DFT results

formation of the AsO₂⁺/Cl⁻ ion pair in electron collisions with free AsO₂Cl molecules; B2GP-PLYP-D3(BJ)//ωB97X-D3(BJ) (remark: not checked against measurements); thermochemical threshold energy at 0 K 9.79 eV
monoclinic HfO2 (P21/c), C on O's site, on the O site with 4 Hf neighbours at a mean 2.20 Å, net spin 0 μB at charge 0 and 1 μB at charge -1; HSE06 (remark: one charge is never the lowest (negative U); a lower electronic state was found; from an extrapolated curve; such values missed their lab check); relaxation energy (charge -1, from the geometry of charge 0) 3.47 eV
the reaction CH3NH* → CH3N* + H* on Co/Si-terminated CoSi2(110); rev-vdW-DF2; N-H distance in the transition state (breaking bond) 1.45 Å; magnitude of the transition state's imaginary frequency (rigid slab) 1410 cm-1; net Bader charge on the adsorbate in the transition state -1.16 e; zero-point correction to the forward barrier -0.21 eV
amorphous InGaZnO_x (In/Ga/Zn molar ratio 1/3/6), Zn atom (bonded to 4 O; 2.79 Å from the defect) at an O vacancy holding one H (charge -1; as H on metal; the missing O was bonded to 1 In and 2 Zn; nearest metals Zn at 1.8 Å, In at 2.1 Å, Zn at 2.8 Å, Zn at 2.8 Å and Zn at 3.0 Å); HSE06 on r2SCAN geometries (remark: such values missed their lab check; a learned potential made the glass; it may ionize in a larger cell; metals trap two of the electrons, and in HSE06 such forms are almost never as stable as charge +1); quadrupole coupling C_Q of ⁶⁷Zn 17.5 MHz
Si(nPr)Cl3 adsorbed on amorphous SiO2 with 4.1 Si-CH3 per nm², coverage 0.69 per nm², intact; ωB97M-V//r2SCAN+rVV10 (remark: not checked against measurements; one small patch, and a learned potential made the glass); adsorption energy (negative if bound) -0.67 eV
hydrogenated amorphous silicon carbonitride (SiCN:H) with 21% H (modelled as Si46N32C26H28), reaction Si-H + NH3 → Si-NH2 + H2 of one molecule with one Si-H bond, at one 1.49 Å bond picked as typical, with the attacked Si bonded to 1 H, 1 N and 2 C, and the leaving H to 1 Si; PBE0-D3(BJ) on r2SCAN+rVV10 geometries (remark: the glass is a bond-switching model; this glass's gap and easiest reactions may be those of defects; the highest of 2 saddles; a higher saddle may lie on the way); calculated gap of the cell at Γ (at the transition state) 3.93 eV
amorphous Ga-Zn oxide (Ga:Zn = 1:5), O atom (bonded to 4 Zn at 1.95 to 2.04 Å), defect-free, quenched sample 2; LAK on r2SCAN geometries (remark: such values missed their lab check; a learned potential made the glass); quadrupole coupling C_Q of ¹⁷O 2.59 MHz
H2 adsorbed on Mo(321) precovered with 7.2 C per nm², 1.11 nm² cell; rev-vdW-DF2 (remark: the surface itself rearranges); shortest bond from adsorbate H to surface Mo 1.96 Å; H-H bond length within the adsorbate 0.84 Å
gas-phase reaction ZnCl(OSiH3) → Zn(OSiH3) + Cl; a collision-limit estimate on PBE0-D3(BJ) (remark: not checked against measurements); log10 of an upper bound on the high-pressure rate constant in s⁻¹ (200 °C) -30.4; log10 of an upper bound on the high-pressure rate constant in s⁻¹ (300 °C) -22.2; log10 of an upper bound on the high-pressure rate constant in s⁻¹ (400 °C) -16.4
antipolar orthorhombic (Pbca) ZrO2 with Sr on 3.12% of the cation sites and compensating vacancies on 1.56% of the O sites, clamped to the polar phase's (111) plane at -3% biaxial strain, in its own lowest orientation, one quasi-random Zr31SrO63 cell; LDA (remark: not checked against measurements); shortest edge of the pseudocubic cell 4.951 Å; middle edge of the pseudocubic cell 5.011 Å; longest edge of the pseudocubic cell 5.159 Å
a regular Si-Si bond near the interface of SiO2 on Si(001) under 1.5% biaxial compression, 1.6 Å into the Si from interface 1, at a site bonded to 1 O + 3 Si, Fermi level at the VBM of Si; r2SCAN (remark: one site in one model; not checked against measurements); formation energy from the neutral site as built (charge 0) 0.00 eV
oxygen vacancy in amorphous mixed Ga–Zn oxide, metal ratio Ga:Zn = 2:1, 168-atom sample no. 8, Fermi level at the conduction band minimum, against ½O2; DD-PBE0 (remark: a learned potential made the glass; not checked against measurements; corrected for the glass's own relaxation); formation energy at the most stable site (charge +2) 4.81 eV
P-doped SnO₂ (P42/mnm, 6.25% of Sn sites substituted, 1.7×10²¹ cm⁻³), periodic array of neutral dopants, at the undoped r2SCAN lattice, no spin-orbit coupling; r2SCAN (remark: not checked against measurements); number of free electrons per dopant 1
otherwise H-covered Si(001)-2×1, band of the bend of CH bonded to C and Si (the 2nd highest in wavenumber of 3 such; one mode per cell) at the reacting site after the step C2H2(g) → C2H2* (at the two atoms of one dimer (bare Si and bare Si)), 2.4 nm² cell; PBEsol (remark: the product may have lower forms); harmonic wavenumber 1002 cm-1
the reaction Pt(CH3)3(Cp)* → Pt(CH2)(CH3)2(Cp)* + H* on Si-terminated PtSi(011) (axes b < a < c); RPBE//rev-vdW-DF2 (remark: this method puts whole depositions too far uphill); reaction energy (each species adsorbed separately) -1.51 eV
bare W(110) surface, reaction Mo(CO)6 → Mo(CO)5* + CO* at a full inhibitor layer of pyrrole (bound by pyrrole → C4H4N* + ½ H2; 4.7 per nm²), less one molecule per cell,, 1.48 nm² cell, gas at 10 Pa; transition-state theory on rev-vdW-DF2//r2SCAN+rVV10 (remark: not checked against measurements; from a constrained structure, not a true saddle; with estimated vibrations); Arrhenius activation energy of the reaction from the adsorbed state (250 °C) 0.57 eV; log10 of the rate constant of the reaction from the adsorbed state in s⁻¹ (250 °C) 7.6; log10 of the reverse rate constant in s⁻¹ (250 °C) 0.8; log10 of the forward rate per site in s⁻¹, ignoring the reverse reaction (250 °C) -0.4
Si-doped InGaZnO₄ (R3m, 25% of Ga sites substituted, 3.1×10²¹ cm⁻³), crystal with Ga and Zn in separate layers, periodic array of neutral dopants, at the undoped r2SCAN lattice, no spin-orbit coupling; LAK on r2SCAN geometries (remark: not checked against measurements; the Fermi level is uncertain); Fermi level above the conduction band edge 1.852 eV
bare Ir(111), Cl atom (bonded to Ti) of intact adsorbed TiCl4, coverage 0.98 per nm²; RPBE ΔSCF on r2SCAN+rVV10 geometries (remark: its lab check passed, but had no case like this); core-level Cl 2p3/2 binding energy (from the Fermi level, calibrated to one measured line) 197.82 eV
bare Cu(111) surface, reaction Ru(tmm)(CO)3 → Ru(tmm)(CO)2* + CO* (Ru(tmm)(CO)3 = tricarbonyl(trimethylenemethane)ruthenium) at a full inhibitor layer of 1,3-dimethylimidazol-2-ylidene (bound by IMe → C5H7N2* + ½ H2; 3.4 per nm²), 1.48 nm² cell, gas at 10 Pa; transition-state theory on rev-vdW-DF2//r2SCAN+rVV10 (remark: not checked against measurements; an unconfirmed saddle; with estimated vibrations); Arrhenius activation energy of the reaction from the adsorbed state (250 °C) 1.65 eV; log10 of the rate constant of the reaction from the adsorbed state in s⁻¹ (250 °C) -2.8; log10 of the reverse rate constant in s⁻¹ (250 °C) -0.6; log10 of the reaction probability per collision (250 °C) -18.0
the second transition state in the aqueous cleavage of the Si-O bond of Si(CH3)(OCH3)(CH2OC(O)(C(CH3)(=CH2)))-OCH3 by acid hydrolysis with H3O⁺, 3 further explicit waters, etchant at 1 mol/L, associative path; at this point: Si-O breaks and H transfer; ωB97M-V/SMD//B3LYP-D4; Si-O Wiberg bond order (bond to the leaving group) 0.19; intrinsic atomic orbital charge on the central Si 1.63 e; intrinsic atomic orbital charge on the leaving O -0.59 e
breakup of the loosely bound anionic complex SnF₄(AsH₃)⁻ into free F⁻ and neutral SnF₃(AsH₃) in vacuum; ωB97M-V//ωB97X-D3(BJ) (remark: not checked against measurements); dissociation energy at 0 K 3.52 eV
BaAlGeF (P4/nmm), r2SCAN structure; r2SCAN + Boltzmann transport with a constant relaxation time (remark: this method missed its lab check on Hall coefficients for a constant mean free path; the mean Hall coefficient's sign depends on the scattering that is assumed; may not be converged; so anisotropic that a polycrystal's value can lie far from the mean; numerically unsure, as it hardly conducts in one direction); ordinary weak-field Hall coefficient at 295 K (negative if electron-like) (field along a) -59.7 ×10⁻¹⁰ m³/C; ordinary weak-field Hall coefficient at 295 K (negative if electron-like) (field along c) -25.4 ×10⁻¹⁰ m³/C; ordinary weak-field Hall coefficient at 295 K (negative if electron-like) (averaged over directions) -48.3 ×10⁻¹⁰ m³/C
hexagonal boron nitride, Wᵢ center; r2SCAN+rVV10 with HSE06 band edges (remark: a lower state may be missing); lowest stable charge 0.00 e
acid attack by aqueous H₃O⁺ on the silicon nitride model cluster Si(NH₂)₂F-N(SiH₃)₂ with hydrolysis of its Si–N bond, 3 further explicit waters, etchant at 1 mol/L, associative path; ωB97M-V/C-PCM//B3LYP-D4 (remark: this method missed its lab check; the change with temperature is unreliable; probably overstates the barrier, as another protonated group would leave first; ωB97M-V's Si-N barriers are far below those from measured etch rates); log10 of the Eyring rate per bond in s⁻¹ (80 °C, 1 mol/L of etchant) 3.9; log10 of the Eyring rate per bond in s⁻¹ (160 °C, 1 mol/L of etchant) 5.0